DFT results

When tetragonal ZrTiGe (I4/mmm) is calculated with DFT-PBEsol, the density of states within about 0.2 eV of the Fermi level is 0.912 states/eV per atom, the shear modulus (Hill average) is 67.51 GPa, the Young's modulus (Hill average) is 173.9 GPa, the elastic constant C11 is 183.1 GPa, the elastic constant C12 is 135.6 GPa and the elastic constant C13 is 77.98 GPa.